First-principles data

At the r²SCAN level, ScZr₃Co₄ (Pmmm, orthorhombic) shows a site-projected magnetic moment of Sc of -0.27 Bohr magnetons.
According to HSE06, C12H12N4O3 (P-1) has a calculated band-gap energy of 2.86 eV.
According to r2SCAN+U, CeCu3Mn4O12 (Im-3) has a 5d orbital population per Ce atom (occupied states) of 1.4, an occupied Ce 5d band centre relative to EF of -4.68 eV, a 4f orbital population per Ce atom (occupied states) of 0.8, an occupied Ce 4f band centre relative to EF of -2.61 eV, a 3d orbital population per Cu atom (occupied states) of 9.2 and an occupied Cu 3d band centre relative to EF of -2.70 eV.
At the r²SCAN level, V₃Fe (P4/mmm, tetragonal) shows an atomic volume of 12.7 Å³ per atom.
At the r²SCAN level, TiTaGaC (P-6m2, hexagonal) shows a R(450 nm) of 49 %, a R(550 nm) of 45 %, a R(633 nm) of 49 % and a R(650 nm) of 49 %.
At the r²SCAN level, La₁₂Cu₆O₂₅ (C2, monoclinic) shows a formation energy from the elements of -2.79 eV per atom.
At the r2SCAN shifted to the HSE06 gap level, Aurivillius Bi₂NbO₅F (Pca2₁, orthorhombic) shows a zero-frequency electronic refractive index of 2.27, an electronic dielectric constant of 5.17, a real part of the complex refractive index at 589 nm of 2.35, a long-wavelength Δn of 0.127, a birefringence value (Δn) at λ = 589 nm of 0.144 and an Abbe value of 24.
At the r²SCAN level, Pd₂AsSe₃ (C2/m, monoclinic) shows an Im ε_inter at ħω = 3 eV of 12 and an Im ε_inter at ħω = 5 eV of 3.7.